| Crystal | Symmetry | System | Functional | Density of states within about 0.2 eV of the Fermi level [states/eV per atom] | Mean Fermi velocity [10⁵ m/s] | Drude plasma energy (mean over directions) [eV] | Drude plasma energy (in the basal plane) [eV] | Drude plasma energy (along c) [eV] | Resistivity times mean free path, ρλ (mean over directions) [10⁻¹⁶ Ω m²] |
|---|---|---|---|---|---|---|---|---|---|
| C2NbW | P-6m2 | at the lattice parameters of TaNbC2 | r²SCAN | 0.512 | 3.651 | 4.311 | 5.095 | 1.959 | 11.46 |